According to DFT-r2SCAN, Sn5Ga2Ba5 (space group C2/m) has a number of 5s electrons per tin atom in filled states of 1.6, an occupied Sn 5s band center relative to the Fermi level of -6.78 eV, a number of 5p electrons per tin atom in filled states of 3.4 and an occupied Sn 5p band center relative to the Fermi level of -1.51 eV.
According to DFT-r2SCAN, ZnIr3La2Sb4 (space group P-4m2) has a number of 5d electrons per lanthanum atom in filled states of 2.2, an occupied La 5d band center relative to the Fermi level of -2.59 eV, a number of 4f electrons per lanthanum atom in filled states of 0.2, an occupied La 4f band center relative to the Fermi level of -1.60 eV, a number of 5d electrons per iridium atom in filled states of 8.3 and an occupied Ir 5d band center relative to the Fermi level of -2.83 eV.
At the r2SCAN+rVV10 level, C15H10Cl3HgN3O (space group P-1) shows a number of 2p electrons per nitrogen atom in filled states of 3.4, an occupied N 2p band centre relative to the VBM of -5.16 eV, a number of 1s electrons per hydrogen atom in filled states of 0.7, an occupied H 1s band centre relative to the VBM of -6.33 eV, a number of 3p electrons per chlorine atom in filled states of 5.4 and an occupied Cl 3p band centre relative to the VBM of -2.80 eV.
According to DFT-r2SCAN, Ga6Ir4Sr (space group P-6m2) has a number of 5d electrons per iridium atom in filled states of 8.2, an occupied Ir 5d band center relative to the Fermi level of -2.62 eV, a number of 4s electrons per gallium atom in filled states of 1.1, an occupied Ga 4s band center relative to the Fermi level of -6.68 eV, a number of 4p electrons per gallium atom in filled states of 2.0 and an occupied Ga 4p band center relative to the Fermi level of -3.89 eV.
According to DFT-r2SCAN, Au4Cu2Ge (space group Cmmm) has a number of 4p electrons per germanium atom in filled states of 3.3 and an occupied Ge 4p band center relative to the Fermi level of -4.40 eV.
At the r2SCAN+U level, FeTi3Sb2P6O24 (space group R3) shows a number of 3d electrons per iron atom in filled states of 6.1, an occupied Fe 3d band centre relative to the VBM of -3.81 eV, a number of 3d electrons per titanium atom in filled states of 2.0, an occupied Ti 3d band centre relative to the VBM of -4.40 eV, a number of 5s electrons per antimony atom in filled states of 1.7 and an occupied Sb 5s band centre relative to the VBM of -8.74 eV.
At the DFT-r2SCAN level, ULi2Se3 (space group C2/m) shows a number of 6d electrons per uranium atom in filled states of 2.4, a number of 5f electrons per uranium atom in filled states of 2.9, an occupied U 5f band center relative to the Fermi level of -1.05 eV, a number of 4p electrons per selenium atom in filled states of 4.7 and an occupied Se 4p band center relative to the Fermi level of -2.83 eV.
According to DFT-r2SCAN, K2Sc2P2O (space group I4/mmm) has a number of 2p electrons per oxygen atom in filled states of 5.0 and an occupied O 2p band centre relative to the VBM of -4.90 eV.
According to DFT-r2SCAN, DyKSiS4 (space group P2_1) has a number of 3p electrons per potassium atom in filled states of 6.0, an occupied K 3p band centre relative to the VBM of -12.80 eV, a number of 5d electrons per dysprosium atom in filled states of 1.7, a number of 3p electrons per silicon atom in filled states of 2.2, a number of 3p electrons per sulfur atom in filled states of 4.8 and an occupied S 3p band centre relative to the VBM of -1.81 eV.
At the DFT-r2SCAN level, Cu2Pd3Sr (space group P6/mmm) shows a number of 4d electrons per palladium atom in filled states of 9.5, an occupied Pd 4d band center relative to the Fermi level of -2.55 eV, a number of 3d electrons per copper atom in filled states of 9.8 and an occupied Cu 3d band center relative to the Fermi level of -2.24 eV.
At the DFT-r2SCAN level, Au12Ag3Sc (space group P4/mmm) shows a number of 3d electrons per scandium atom in filled states of 1.9, an occupied Sc 3d band center relative to the Fermi level of -3.31 eV, a number of 4d electrons per silver atom in filled states of 9.9, an occupied Ag 4d band center relative to the Fermi level of -4.56 eV, a number of 5d electrons per gold atom in filled states of 9.7 and an occupied Au 5d band center relative to the Fermi level of -4.50 eV.
According to DFT-r2SCAN, AuRhMg2 (space group P4/mmm) has a number of 4d electrons per rhodium atom in filled states of 8.9, an occupied Rh 4d band center relative to the Fermi level of -2.10 eV, a number of 5d electrons per gold atom in filled states of 9.8 and an occupied Au 5d band center relative to the Fermi level of -5.22 eV.
According to r2SCAN+rVV10, C13H9CoNO5 (space group C2/c) has a number of 2p electrons per carbon atom in filled states of 2.5, an occupied C 2p band centre relative to the VBM of -6.41 eV, a number of 2p electrons per oxygen atom in filled states of 4.7 and an occupied O 2p band centre relative to the VBM of -4.96 eV.
According to DFT-r2SCAN, Fe11VY (space group Imm2) has a number of 4d electrons per yttrium atom in filled states of 2.4, an occupied Y 4d band center relative to the Fermi level of -2.33 eV, a number of 3d electrons per vanadium atom in filled states of 3.9, an occupied V 3d band center relative to the Fermi level of -2.20 eV, a number of 3d electrons per iron atom in filled states of 6.8 and an occupied Fe 3d band center relative to the Fermi level of -2.49 eV.
At the r2SCAN+rVV10 level, Bi2In2Sr2P (space group C2/m) shows a number of 5s electrons per indium atom in filled states of 1.3, an occupied In 5s band center relative to the Fermi level of -5.40 eV, a number of 5p electrons per indium atom in filled states of 2.0, a number of 6s electrons per bismuth atom in filled states of 1.8, an occupied Bi 6s band center relative to the Fermi level of -10.82 eV and a number of 6p electrons per bismuth atom in filled states of 3.7.
At the DFT-r2SCAN level, HfNi2Sb (space group P6_3/mmc) shows a number of 5p electrons per antimony atom in filled states of 3.7 and an occupied Sb 5p band center relative to the Fermi level of -4.55 eV.
At the DFT-r2SCAN level, CuNi16La2 (space group R3m) shows a number of 3d electrons per copper atom in filled states of 9.7 and an occupied Cu 3d band center relative to the Fermi level of -2.96 eV.
According to DFT-r2SCAN, CoBiSe (space group P2_13) has a number of 4p electrons per selenium atom in filled states of 4.5 and an occupied Se 4p band centre relative to the VBM of -3.83 eV.
At the DFT-r2SCAN level, Zr2GeSi (space group P2_1/m) shows a number of 3p electrons per silicon atom in filled states of 2.8 and an occupied Si 3p band center relative to the Fermi level of -3.79 eV.
According to DFT-r2SCAN, Ru2KRb3O8 (space group P-3m1) has a number of 4p electrons per rubidium atom in filled states of 6.0, an occupied Rb 4p band centre relative to the VBM of -10.67 eV, a number of 3p electrons per potassium atom in filled states of 5.9, an occupied K 3p band centre relative to the VBM of -12.87 eV, a number of 4d electrons per ruthenium atom in filled states of 5.4 and an occupied Ru 4d band centre relative to the VBM of -5.73 eV.
According to DFT-r2SCAN, Ag7Sr3Sb4 (space group C2/m) has a number of 4d electrons per silver atom in filled states of 9.9, an occupied Ag 4d band center relative to the Fermi level of -4.96 eV, a number of 5s electrons per antimony atom in filled states of 1.8, an occupied Sb 5s band center relative to the Fermi level of -9.54 eV, a number of 5p electrons per antimony atom in filled states of 4.4 and an occupied Sb 5p band center relative to the Fermi level of -2.63 eV.
At the DFT-r2SCAN level, RuCo2Ta (space group P4/mmm) shows a number of 5d electrons per tantalum atom in filled states of 4.0, an occupied Ta 5d band center relative to the Fermi level of -3.15 eV, a number of 3d electrons per cobalt atom in filled states of 7.7, an occupied Co 3d band center relative to the Fermi level of -2.52 eV, a number of 4d electrons per ruthenium atom in filled states of 7.4 and an occupied Ru 4d band center relative to the Fermi level of -2.95 eV.
According to DFT-r2SCAN, SnGaPd4Mg2 (space group R-3m) has a number of 4d electrons per palladium atom in filled states of 9.5, an occupied Pd 4d band center relative to the Fermi level of -3.44 eV, a number of 4s electrons per gallium atom in filled states of 1.3, an occupied Ga 4s band center relative to the Fermi level of -7.22 eV, a number of 4p electrons per gallium atom in filled states of 2.6 and an occupied Ga 4p band center relative to the Fermi level of -3.55 eV.
According to r2SCAN+rVV10, C15H17NO3 (space group P2_1) has a number of 2p electrons per nitrogen atom in filled states of 3.3 and an occupied N 2p band centre relative to the VBM of -4.83 eV.
According to DFT-r2SCAN, Be2Co3Ge (space group P-3m1) has a number of 3d electrons per cobalt atom in filled states of 8.0, an occupied Co 3d band center relative to the Fermi level of -1.87 eV, a number of 4s electrons per germanium atom in filled states of 1.2, an occupied Ge 4s band center relative to the Fermi level of -10.29 eV, a number of 4p electrons per germanium atom in filled states of 2.8 and an occupied Ge 4p band center relative to the Fermi level of -5.08 eV.
At the DFT-r2SCAN level, Zn11Nd (space group I4_1/amd) shows a number of 5d electrons per neodymium atom in filled states of 3.3, an occupied Nd 5d band center relative to the Fermi level of -2.43 eV, a number of 3d electrons per zinc atom in filled states of 10 and an occupied Zn 3d band center relative to the Fermi level of -8.02 eV.
According to DFT-r2SCAN, Os4Ho3Ge13 (space group Pm-3n) has a number of 4p electrons per germanium atom in filled states of 2.6 and an occupied Ge 4p band center relative to the Fermi level of -3.54 eV.
According to DFT-r2SCAN, Sn3Mo2Zr4C3 (space group C2/c) has a number of 4d electrons per zirconium atom in filled states of 3.0, an occupied Zr 4d band center relative to the Fermi level of -3.06 eV, a number of 4d electrons per molybdenum atom in filled states of 5.1, an occupied Mo 4d band center relative to the Fermi level of -3.06 eV, a number of 5s electrons per tin atom in filled states of 1.4 and an occupied Sn 5s band center relative to the Fermi level of -7.90 eV.
According to DFT-r2SCAN, half-Heusler RhHfSb has a number of 5p electrons per antimony atom in filled states of 3.6 and an occupied Sb 5p band centre relative to the VBM of -3.57 eV.
At the DFT-r2SCAN level, Ga2ZnIr2TiLi2 (space group P-4m2) shows a number of 3d electrons per titanium atom in filled states of 2.8, an occupied Ti 3d band center relative to the Fermi level of -2.21 eV, a number of 5d electrons per iridium atom in filled states of 8.2, an occupied Ir 5d band center relative to the Fermi level of -3.02 eV, a number of 3d electrons per zinc atom in filled states of 10 and an occupied Zn 3d band center relative to the Fermi level of -7.46 eV.
At the r2SCAN+rVV10 level, Cs2La10Co2I17 (space group C2/m) shows a number of 5p electrons per cesium atom in filled states of 6.0, an occupied Cs 5p band centre relative to the VBM of -10.46 eV, a number of 5d electrons per lanthanum atom in filled states of 2.1, an occupied La 5d band centre relative to the VBM of -2.73 eV, a number of 4f electrons per lanthanum atom in filled states of 0.2 and an occupied La 4f band centre relative to the VBM of -2.39 eV.
At the r2SCAN+U level, RbAc2CoO5 (space group P4/mbm) shows a number of 4p electrons per rubidium atom in filled states of 5.9, an occupied Rb 4p band centre relative to the VBM of -9.56 eV, a number of 3d electrons per cobalt atom in filled states of 7.0, an occupied Co 3d band centre relative to the VBM of -3.57 eV, a number of 6d electrons per actinium atom in filled states of 1.1 and an occupied Ac 6d band centre relative to the VBM of -2.18 eV.